With r²SCAN+U, we obtain for FeTiO3 in Cc a K$_{0}$ of 180 GPa. Measurements on FeTiO3 (ilmenite, R-3) find a bulk modulus of 170 GPa.
With HSE06, we obtain for BaGeO3 in P63/mmc a calculated band gap of 5.6 eV.
Calculations on YIn$_{2}$ in I4$_{1}$/amd with r²SCAN yield a magnetization M of 0.0 μB per atom.
With r²SCAN+rVV10, we obtain for the (310) face of Ga$_{2}$AlAsTe$_{3}$ in Cm a γ$_{surf}$ of 0.6 J/m2.
Calculations on CuBe$_{2}$GaS$_{4}$ in I$\bar{4}$2m with r²SCAN, averaged at 300 K, over all directions yield an avg. m$_{h}$* of 0.99 m0.
With r²SCAN+rVV10, we obtain for HfRhCu2 in I4/mmm a K$_{0}$ of 187 GPa.
Calculations on LaAsO$_{3}$ in P2$_{1}$/m with the study of doping limits (r²SCAN, against HSE06's band edges) yield a p-type doping limit above the VBM of 0.89 eV and an n-type Fermi-level pinning position below the conduction band edge of 1.03 eV.
Calculations on ScSi in Pnma with r²SCAN yield a shear modulus of 80 GPa and a Young modulus of 192 GPa.
With G0W0 with the Bethe-Salpeter equation (from r²SCAN), we obtain for K$_{3}$I$_{2}$Br in P$\bar{3}$m1 a calculated G0W0+BSE optical gap of 5.86 eV, a G0W0-BSE energy of the first direct exciton of 5.86 eV and a calculated exciton binding energy included in the optical gap of 0.64 eV.
With HSE06, we obtain for Mg$_{2}$ZnO$_{3}$ in Immm a calculated band gap of 4.8 eV.
With r²SCAN+rVV10, we obtain for the (11$\bar{2}$2) face of MgZn2-type YRu$_{2}$ a γ$_{surf}$ of 2.3 J/m2.
With r²SCAN+U, we obtain for Ba$_{2}$Ru$_{7}$O$_{18}$ in P$\bar{1}$ an enthalpy of formation of -1.4 eV/atom.